Task: estimate the r2SCAN+D4 result for ordered LaMg$_{0.5}$Cd$_{0.5}$ in P4/mmm.
Answer: electronic density of states near the Fermi level (within about 0.2 eV) 1.063 states/eV per atom and mean magnitude of the group velocity on the Fermi surface 2.901 10⁵ m/s